DFT results

Within r2SCAN+D4, rhombohedral LaN in R3m is found to have a density of 6.83 g/cm³ and an energy above competing phases of -205 meV/atom. Measurements on LaN (cubic, Fm-3m) find a density of 6.73 g/cm³ (298 K). Within r2SCAN+U, tetragonal Cu2(NH3)4SO4 in I-4 is found to have a density of 2.16 g/cm³ and an energy above competing phases of 16 meV/atom. orthorhombic V2Mn3Fe4Si3 in Imm2 was studied in r2SCAN meta-GGA, where its density equals 7.33 g/cm³, its energy above competing phases equals 33 meV/atom, its cohesive energy equals 4.64 eV/atom and its states at Fermi level equals 0.22 per eV per atom. Within r2SCAN+rVV10, CsScP2Se6 in P212121 is found to have a density of 4.34 g/cm³ and a cohesive energy of 3.69 eV/atom. rhombohedral Lu2TlC in R-3m was studied in r2SCAN meta-GGA, where its density equals 11.24 g/cm³, its energy above competing phases equals -19 meV/atom, its cohesive energy equals 5.16 eV/atom and its states at Fermi level equals 0.38 per eV per atom. rhombohedral NaGa2As2 in R-3m was studied in r2SCAN meta-GGA, where its density equals 4.52 g/cm³, its energy above competing phases equals 51 meV/atom, its cohesive energy equals 2.93 eV/atom and its states at Fermi level equals 0.19 per eV per atom. trigonal ThRu2P2 in P3_221 was studied in r2SCAN meta-GGA, where its density equals 9.25 g/cm³, its energy above competing phases equals 21 meV/atom and its cohesive energy equals 6.18 eV/atom. CdPt3O7 in R-3 was studied in r2SCAN meta-GGA, where its density equals 9.09 g/cm³, its energy above competing phases equals 75 meV/atom and its cohesive energy equals 4.16 eV/atom. Within r2SCAN+rVV10, rhombohedral SbSiTe3 in R-3 is found to have a density of 5.46 g/cm³, an energy above competing phases of -37 meV/atom and a cohesive energy of 3.16 eV/atom. rhombohedral Y2Mn2Co15 in R-3m was studied in r2SCAN meta-GGA, where its density equals 7.97 g/cm³, its energy above competing phases equals 2 meV/atom, its cohesive energy equals 4.59 eV/atom and its states at Fermi level equals 0.57 per eV per atom. Y2O2(CO3) in Cmcm was studied in r2SCAN meta-GGA, where its density equals 4.62 g/cm³, its energy above competing phases equals 32 meV/atom and its cohesive energy equals 6.82 eV/atom. Tm2TeS2 in Immm was studied in r2SCAN+rVV10, where its density equals 6.22 g/cm³ and its energy above competing phases equals 1 meV/atom. Within r2SCAN+rVV10, rhombohedral Sn4AsP3 in R-3 is found to have a density of 4.77 g/cm³, an energy above competing phases of 40 meV/atom and a cohesive energy of 3.48 eV/atom. orthorhombic Pr2GaAl2Ge in Pmm2 was studied in r2SCAN meta-GGA, where its density equals 5.68 g/cm³, its energy above competing phases equals 33 meV/atom and its states at Fermi level equals 0.33 per eV per atom. Within r2SCAN meta-GGA, NiNbVO6 in C2/m is found to have a density of 5.13 g/cm³, an energy above competing phases of 40 meV/atom and a cohesive energy of 6.01 eV/atom. orthorhombic ScZr2N3F2 in Cmcm was studied in r2SCAN meta-GGA, where its density equals 4.32 g/cm³, its energy above competing phases equals 55 meV/atom and its cohesive energy equals 6.56 eV/atom. Within r2SCAN meta-GGA, orthorhombic PbPtO2 in Cmcm is found to have a density of 9.60 g/cm³, an energy above competing phases of 188 meV/atom and a cohesive energy of 4.25 eV/atom. Within r2SCAN meta-GGA, tetragonal Gd2MnN2 in I4/mmm is found to have a density of 8.43 g/cm³, an energy above competing phases of 16 meV/atom, a cohesive energy of 5.58 eV/atom and a states at Fermi level of 0.19 per eV per atom. Within r2SCAN meta-GGA, cubic La4O3N in Pm-3m is found to have a density of 7.36 g/cm³, an energy above competing phases of 16 meV/atom, a cohesive energy of 6.34 eV/atom and a states at Fermi level of 0.37 per eV per atom. Within r2SCAN meta-GGA, AlB2 in P6/mmm is found to have a density of 3.19 g/cm³, an energy above competing phases of 19 meV/atom, a cohesive energy of 5.36 eV/atom and a states at Fermi level of 0.12 per eV per atom. Experiment gives it a density of 3.19 g/cm³ (298 K). KNaAl2Te4 in P4/mcc was studied in r2SCAN+rVV10, where its density equals 4.32 g/cm³, its energy above competing phases equals 1 meV/atom and its cohesive energy equals 3.33 eV/atom. Within DFT (PBEsol), Hf4CN3 in P3m1 is found to have a density of 13.70 g/cm³, an energy above competing phases of 41 meV/atom and a states at Fermi level of 0.31 per eV per atom. Within r2SCAN meta-GGA, tetragonal CoRuN2 in I-42d is found to have a density of 7.39 g/cm³, an energy above competing phases of 131 meV/atom, a cohesive energy of 5.03 eV/atom and a states at Fermi level of 0.45 per eV per atom. tetragonal Be2GeO4 in I-42d was studied in r2SCAN meta-GGA, where its density equals 4.24 g/cm³, its energy above competing phases equals 64 meV/atom and its cohesive energy equals 5.69 eV/atom. When Be2GeO4 (R-3) is measured, the density is 3.868 g/cm³.